Simulation summary

In₂TeSe₂ in #12; r2SCAN+rVV10 shifted to the HSE06 gap; index of refraction for b-polarized light (589 nm): 3.37; refractive index for 589 nm light polarised parallel to the a-axis: 3.55; index of refraction at 589 nm for light polarized perpendicular to the ab-plane: 4.13
SrLaS2F in P4/nmm; r2SCAN shifted to the HSE06 gap; ordinary-ray index of refraction at a wavelength of 589 nm: 2.22; refractive index along the c axis at 589 nm: 2.36
Eu₂DyNbO₆ in #87; r2SCAN shifted to the HSE06 gap; ordinary-ray index of refraction at a wavelength of 589 nm: 2.92; refractive index along the c axis at 589 nm: 2.80
Cs₂HfI₅Cl in #107; r2SCAN+rVV10 shifted to the HSE06 gap; ordinary-ray index of refraction at a wavelength of 589 nm: 2.15; refractive index along the c axis at 589 nm: 2.08
Mg₃Mo₂O₈(OH)₂ in #14; r2SCAN shifted to the HSE06 gap; 589 nm refractive index along an indicatrix axis inclined at 4° to a: 1.86; 589 nm index of refraction with vibration direction nearly normal to (001): 1.86; index of refraction for b-polarized light (589 nm): 1.89
Cs₂NaCrH₆ in #164; r2SCAN shifted to the HSE06 gap; ordinary-ray index of refraction at a wavelength of 589 nm: 1.68; refractive index along the c axis at 589 nm: 1.67
NaSbBr₄ in #15; r2SCAN+rVV10 shifted to the HSE06 gap; index of refraction for b-polarized light (589 nm): 2.19; refractive index for 589 nm light polarised parallel to the a-axis: 2.24; index of refraction at 589 nm for light polarized perpendicular to the ab-plane: 2.32
Sr₃LaMn₂Ti₂O₁₂ in #166; r2SCAN+U shifted to the HSE06 gap; ordinary-ray index of refraction at a wavelength of 589 nm: 2.91; refractive index along the c axis at 589 nm: 2.83
PbCuScSe₂S in #63; r2SCAN shifted to the HSE06 gap; refractive index for 589 nm light polarised parallel to the a-axis: 3.70; index of refraction for b-polarized light (589 nm): 3.59; refractive index along the c axis at 589 nm: 3.75
AgBSe₂ in #4; r2SCAN+rVV10 shifted to the HSE06 gap; 589 nm refractive index along an indicatrix axis inclined at 11° to a: 2.73; index of refraction for b-polarized light (589 nm): 2.81; refractive index at 589 nm at 15° to the c axis: 3.27
vanadyl arsenate (VO(AsO₄)) in #14; r2SCAN shifted to the HSE06 gap; index of refraction for b-polarized light (589 nm): 2.07; 589 nm index of refraction with vibration direction nearly normal to (001): 2.10; 589 nm refractive index along an indicatrix axis inclined at 9° to a: 2.14
RhSnTe in P21/c; r2SCAN shifted to the HSE06 gap; index of refraction for b-polarized light (589 nm): 4.67; 589 nm refractive index along an indicatrix axis inclined at 12° to a: 4.50; refractive index at 589 nm at 15° to the c axis: 4.99
CaCoAs2O7 in P21/c; r2SCAN+U shifted to the HSE06 gap; refractive index at 589 nm at 44° to the c axis: 1.78; index of refraction for b-polarized light (589 nm): 1.82; 589 nm refractive index along an indicatrix axis inclined at 22° to a: 1.82
Cr₂SeSBr₂ in #25; r2SCAN+rVV10 shifted to the HSE06 gap; refractive index for 589 nm light polarised parallel to the a-axis: 3.01; index of refraction for b-polarized light (589 nm): 2.32; refractive index along the c axis at 589 nm: 2.73
Bi(SO₄)F in #12; r2SCAN shifted to the HSE06 gap; RI at 589 nm (almost normal to the bc plane): 1.77; refractive index at 589 nm at 10° to the c axis: 1.81; index of refraction for b-polarized light (589 nm): 1.81
NaOsBr₅ in #15; r2SCAN+rVV10 shifted to the HSE06 gap; index of refraction for b-polarized light (589 nm): 2.47; RI at 589 nm (almost normal to the bc plane): 2.48; refractive index at 589 nm at 4° to the c axis: 2.95
ZnCo₂Cl₆ in #15; r2SCAN+U+rVV10 shifted to the HSE06 gap; refractive index at 589 nm at 45° to the c axis: 1.77; index of refraction for b-polarized light (589 nm): 1.80; 589 nm refractive index along an indicatrix axis inclined at 18° to a: 1.81
Rb₃Sc₂InS₆ in #12; r2SCAN+rVV10 shifted to the HSE06 gap; index of refraction at 589 nm for light polarized perpendicular to the ab-plane: 2.29; index of refraction for b-polarized light (589 nm): 2.48; refractive index for 589 nm light polarised parallel to the a-axis: 2.48
KNaTeO₃ in #147; r2SCAN shifted to the HSE06 gap; ordinary-ray index of refraction at a wavelength of 589 nm: 1.82; refractive index along the c axis at 589 nm: 1.70
Er₂H₂I₃Cl in #156; r2SCAN+rVV10 shifted to the HSE06 gap; ordinary-ray index of refraction at a wavelength of 589 nm: 2.36; refractive index along the c axis at 589 nm: 2.30
TlRhBr₆ in #12; r2SCAN+rVV10 shifted to the HSE06 gap; RI at 589 nm (almost normal to the bc plane): 2.47; index of refraction for b-polarized light (589 nm): 2.74; refractive index at 589 nm at 6° to the c axis: 3.19
BiMnCrO₆ in #102; r2SCAN+U shifted to the HSE06 gap; ordinary-ray index of refraction at a wavelength of 589 nm: 2.82; refractive index along the c axis at 589 nm: 2.93
LaCuMg₂S₄ in #63; r2SCAN shifted to the HSE06 gap; refractive index for 589 nm light polarised parallel to the a-axis: 2.73; index of refraction for b-polarized light (589 nm): 2.71; refractive index along the c axis at 589 nm: 2.56
Mg₂FeV₃O₁₁ in #2; r2SCAN+U shifted to the HSE06 gap; 589 nm refractive index along an indicatrix axis inclined at 27° to a: 2.13; refractive index at 589 nm at 37° to the c axis: 2.16; refractive index at 589 nm in a direction 6° from the b axis: 2.20
K₆U₅O₁₅(AsO₄)₂ in #14; r2SCAN shifted to the HSE06 gap; refractive index along the c axis at 589 nm: 1.83; index of refraction for b-polarized light (589 nm): 1.88; n(589 nm) for E ⊥ bc: 1.89
Bi₂SF₄ in #136; r2SCAN shifted to the HSE06 gap with spin–orbit coupling; ordinary-ray index of refraction at a wavelength of 589 nm: 3.82; refractive index along the c axis at 589 nm: 3.00
NaGd₂WO₆ in #12; r2SCAN+U shifted to the HSE06 gap; n(589 nm, E nearly ⊥ ac): 2.20; refractive index at 589 nm at 5° to the c axis: 2.22; RI at 589 nm (almost normal to the bc plane): 2.31
C9H12BrNO3S in P-1; r2SCAN+rVV10 shifted to the HSE06 gap; refractive index at 589 nm at 37° to the c axis: 1.67; 589 nm refractive index along an indicatrix axis inclined at 61° to a: 1.70; refractive index at 589 nm in a direction 32° from the b axis: 1.74
C₂₀H₂₄Cl₄N₂O₄Pd in #2; r2SCAN+rVV10 shifted to the HSE06 gap; 589 nm refractive index along an indicatrix axis inclined at 29° to a: 1.65; refractive index at 589 nm in a direction 27° from the b axis: 1.99; refractive index at 589 nm at 5° to the c axis: 2.14
RaZnO₂ in #152; r2SCAN shifted to the HSE06 gap; ordinary-ray index of refraction at a wavelength of 589 nm: 1.98; refractive index along the c axis at 589 nm: 1.99
ErAgP₂Se₆ in #163; r2SCAN+rVV10 shifted to the HSE06 gap; ordinary-ray index of refraction at a wavelength of 589 nm: 3.03; refractive index along the c axis at 589 nm: 2.66
Tl₂GeBrCl₃ in #107; r2SCAN+rVV10 shifted to the HSE06 gap; ordinary-ray index of refraction at a wavelength of 589 nm: 2.81; refractive index along the c axis at 589 nm: 2.44